1. adsorbed Si3H8 on the silicon-terminated (10-12) surface of NbSi2 already bearing 7.8 CH3O per square nanometer, slab cell with a surface area of 1.53 nm²: RPBE//rev-vdW-DF2 (remark: the same calculation in rev-vdW-DF2 missed its lab check on clean surfaces; the surface itself rearranges; an adsorbed state may be short-lived; it may split as it lands) E_ads (negative if bound) 0.21 eV
2. TiCpCl3 adsorbed on Al-terminated γ-TiAl(110) precovered with 7.3 CH3 per nm², slab cell with a surface area of 1.37 nm²: optB88-vdW//rev-vdW-DF2 (remark: the same calculation in rev-vdW-DF2 missed its lab check on clean surfaces; the surface itself rearranges; the layer rearranges into a lower form than its reference) E_ads (negative if bound) -1.16 eV, E_ads − E_ads(clean surface), positive if weaker -0.08 eV
3. GeH4 adsorbed on α-cristobalite SiO2(101) with 4.9 F per nm², 0.61 intact molecules per nm²: rev-vdW-DF2//r2SCAN+rVV10 (remark: not checked against measurements) adsorption energy E_ads (negative = exothermic) -0.17 eV
4. SiH2I2 adsorbed on Si-terminated TaSi2(10-12) precovered with 7.9 CH3O per nm², 1.53 nm² cell: r2SCAN+rVV10//rev-vdW-DF2 (remark: the same calculation in rev-vdW-DF2 missed its lab check on clean surfaces; the surface itself rearranges; the layer rearranges into a lower form than its reference; an adsorbed state may be short-lived; it may split as it lands; the layer has a lower arrangement that the search missed; the search may have missed a lower arrangement of the layer; may include a further rebuilding of the surface) E_ads (negative if bound) -0.41 eV
5. SiF2I2 adsorbed on the NiSi (010) facet terminated by nickel and silicon (b axis shortest, c axis longest): rev-vdW-DF2 (remark: this method missed its lab check) E_ads (negative if bound) -0.63 eV, formation energy relative to HF(g), SiH4(g), HI(g) and H2(g) -4.39 eV
6. adsorbed MoO2Cl2 on the silicon-terminated (110) surface of Mo3Si already bearing 7.4 CH3 per square nanometer, slab cell with a surface area of 1.35 nm²: optB88-vdW//rev-vdW-DF2 (remark: the same calculation in rev-vdW-DF2 missed its lab check on clean surfaces; the surface itself rearranges; the layer rearranges into a higher form than its reference, and a lower one may exist; the layer has a lower arrangement that the search missed) E_ads (negative if bound) -1.28 eV
7. CH3OH adsorbed on Ru(0001) already carrying 9.8 CO adsorbates per square nanometre, slab cell with a surface area of 1.02 nm²: r2SCAN+rVV10//rev-vdW-DF2 (remark: the same calculation in rev-vdW-DF2 missed its lab check on clean surfaces) E_ads (negative if bound) -1.21 eV, E_ads − E_ads(clean surface), positive if weaker -0.30 eV
8. ruthenocene on clean Rh(111), 1.01 intact molecules per nm²: r2SCAN+rVV10 (remark: this method missed its lab check; partly dissociated, with a bond stretched by over 18%; at best metastable, as a reacted form is lower in r2SCAN+rVV10) adsorption energy E_ads (negative = exothermic) -2.32 eV
9. CH3F/Ir(100): rev-vdW-DF2 (remark: this method missed its lab check) E_ads (negative if bound) -0.23 eV, formation energy relative to CH4(g), HF(g) and H2(g) 0.88 eV
10. adsorbed AlI3 on a NiAl(110) surface terminated by aluminum and nickel and already carrying 2.4 acetylacetonate ligands per square nanometer, 1.64 nm² cell, acac: acetylacetonate: r2SCAN+rVV10//rev-vdW-DF2 (remark: the same calculation in rev-vdW-DF2 missed its lab check on clean surfaces; it may split as it lands) E_ads (negative if bound) -1.73 eV
11. bare m-HfO2(-111) with adsorbed InCl3, 0.76 intact molecules per nm²: r2SCAN+rVV10 (remark: not checked against measurements; counts from the monomer, though the vapour can be largely dimers) adsorption energy E_ads (negative = exothermic) -3.06 eV
12. SiHCl3 adsorbed on 4H-SiC(0001), with one H on each top Si atom, coverage 1.02 per nm², intact: ωB97M-V//r2SCAN+rVV10 (remark: not checked against measurements) adsorption energy E_ads (negative = exothermic) -0.35 eV
13. ZnEt2 adsorbed on fluorinated anatase TiO2(001), with 4.7 terminal F per nm², 0.78 intact molecules per nm²: ωB97M-V//r2SCAN+rVV10 (remark: not checked against measurements; the real surface's reconstruction is left out) adsorption energy E_ads (negative = exothermic) -0.71 eV
14. SiMe3Cl adsorbed on hydroxylated α-Al2O3(1-102), with 4.1 terminal OH and 4.1 bridging OH per nm², coverage 0.82 per nm², intact: r2SCAN+rVV10 (remark: not checked against measurements; at best metastable, as a reacted form is lower in r2SCAN+rVV10) adsorption energy E_ads (negative = exothermic) -0.56 eV
15. atomic Cl on Ni2Si(100) (δ phase, axes b < a < c, Ni-terminated) precovered with 11.5 H per square nanometre, slab cell with a surface area of 1.05 nm²: optB88-vdW//rev-vdW-DF2 (remark: the same calculation in rev-vdW-DF2 missed its lab check on clean surfaces; the layer rearranges into a higher form than its reference, and a lower one may exist) E_ads (negative if bound) -2.97 eV, E_ads − E_ads(clean surface), positive if weaker 0.54 eV
16. adsorbed I atom on the Si-terminated NiSi2(111) surface precovered with 7.8 Cl atoms/nm², slab cell with a surface area of 1.15 nm²: r2SCAN+rVV10//rev-vdW-DF2 (remark: the same calculation in rev-vdW-DF2 missed its lab check on clean surfaces; the surface itself rearranges; the layer rearranges into a higher form than its reference, and a lower one may exist) E_ads (negative if bound) -0.96 eV, E_ads − E_ads(clean surface), positive if weaker 1.63 eV
17. adsorbed RuCl4 on the aluminum-terminated (100) surface of RuAl already bearing 4.7 C2H5 per square nanometer, slab cell with a surface area of 1.07 nm²: r2SCAN+rVV10//rev-vdW-DF2 (remark: the same calculation in rev-vdW-DF2 missed its lab check on clean surfaces; the layer rearranges into a higher form than its reference, and a lower one may exist; may be bound too weakly, as this method favours another spin) E_ads (negative if bound) -4.55 eV, E_ads − E_ads(clean surface), positive if weaker 2.50 eV
18. MoI4* on Si-terminated tetragonal MoSi2(112) with Mo* preadsorbed at 19.4 nm⁻², slab cell with a surface area of 1.24 nm²: rev-vdW-DF2 (remark: this method missed its lab check on clean surfaces; the surface itself rearranges; the layer rearranges into a lower form than its reference; an adsorbed state may be short-lived; it may split as it lands) E_ads (negative if bound) -8.63 eV
19. CO_ad on the RhAl(110) facet terminated by both Al and Rh in the presence of 11.9 preadsorbed aluminum atoms per nm², slab cell with a surface area of 1.01 nm²: r2SCAN+rVV10//rev-vdW-DF2 (remark: the same calculation in rev-vdW-DF2 missed its lab check on clean surfaces; the surface itself rearranges) E_ads (negative if bound) -0.92 eV, E_ads − E_ads(clean surface), positive if weaker 1.14 eV
20. Al(iPr-amd)(CH3)2 adsorbate on the Al-terminated (10-11) surface of Ni2Al3, iPr-amd: N,N'-diisopropylacetamidinate: optB88-vdW//rev-vdW-DF2 (remark: the same calculation in rev-vdW-DF2 missed its lab check; some starts fell apart, so it may be short-lived) E_ads (negative if bound) -1.89 eV, E_form using solid Al and CH4, NH3 and H2 gases as references 4.47 eV
21. Si2Cl6 on hydroxylated bixbyite In2O3(111) with 3.4 bridging OH per nm², 0.56 intact molecules per nm²: r2SCAN+rVV10 (remark: not checked against measurements; at best metastable, as a reacted form is lower in r2SCAN+rVV10; a bond of the surface opens) adsorption energy E_ads (negative = exothermic) -1.97 eV
22. OH on C-type (bixbyite) Y2O3(111) after fluorination to 9.3 F per square nanometre, 0.52 intact molecules per nm²: rev-vdW-DF2//r2SCAN+rVV10 (remark: not checked against measurements; a self-trapped state could be lower; the gap nearly closes, so it's sensitive to the cell and method; one of several forms of this termination; a bond of the surface opens) adsorption energy E_ads (negative = exothermic) -1.83 eV
23. MoBr4 adsorbed on Mo(110) precovered with 3.6 C2H5 per nm², 1.12 nm² cell: rev-vdW-DF2 (remark: this method missed its lab check on clean surfaces; an adsorbed state may be short-lived) E_ads (negative if bound) -4.92 eV
24. SiMe3(NMe2) adsorbed on diamond(111), with one H on each top C atom, 1.14 intact molecules per nm²: rev-vdW-DF2//r2SCAN+rVV10 (remark: not checked against measurements) adsorption energy E_ads (negative = exothermic) -0.45 eV
25. CoCp2 adsorbed on bare GaN(10-10), 1.01 intact molecules per nm²: rev-vdW-DF2//r2SCAN+rVV10 (remark: not checked against measurements; partly dissociated, with a bond stretched by over 18%) adsorption energy E_ads (negative = exothermic) -1.30 eV
26. SiH3(NMe2) adsorbed on Si(111), with one F on each top Si atom, coverage 0.87 per nm², intact: ωB97M-V//r2SCAN+rVV10 (remark: not checked against measurements; an idealized termination) adsorption energy E_ads (negative = exothermic) -0.47 eV
27. pyridine adsorbed on fluorinated rutile GeO2(110), with 5.6 terminal F and 5.6 bridging F per nm², coverage 0.93 per nm², intact: rev-vdW-DF2//r2SCAN+rVV10 (remark: not checked against measurements; the gap nearly closes, so it's sensitive to the cell and method; depends on the slab's thickness) adsorption energy E_ads (negative = exothermic) -0.56 eV
28. iPrOH adsorbed on bare GaAs(110), 0.74 intact molecules per nm²: HSE06-D3//r2SCAN+rVV10 (remark: the same calculation in r2SCAN+rVV10 missed its lab check) adsorption energy E_ads (negative = exothermic) -1.15 eV
29. AsH3 adsorbed on single-layer WSe2 without a substrate, 0.66 intact molecules per nm²: rev-vdW-DF2//r2SCAN+rVV10 (remark: not checked against measurements) adsorption energy E_ads (negative = exothermic) -0.18 eV
30. ZnEt2 adsorbed on hydroxylated tetragonal SrTiO3(001), SrO-ended, with 3.3 OH that bridge two Sr and 3.3 lattice OH per nm², coverage 0.83 per nm², intact: HSE06-D3//r2SCAN+rVV10 (remark: not checked against measurements; the real surface's reconstruction is left out; the surface is metastable, as it has a lower form; a bond of the surface opens) adsorption energy E_ads (negative = exothermic) -1.86 eV
31. Ru(EtCp)2 adsorbed on hydroxylated β-Ga2O3(010), with 5.8 terminal OH and 5.8 bridging OH per nm², 0.73 intact molecules per nm²: RPBE-D3//r2SCAN+rVV10 (remark: not checked against measurements) adsorption energy E_ads (negative = exothermic) -0.95 eV
32. MgCp2 adsorbed on bare monoclinic ZrO2(-111), 0.75 intact molecules per nm²: rev-vdW-DF2//r2SCAN+rVV10 (remark: not checked against measurements; partly dissociated, with a bond stretched by over 18%) adsorption energy E_ads (negative = exothermic) -2.13 eV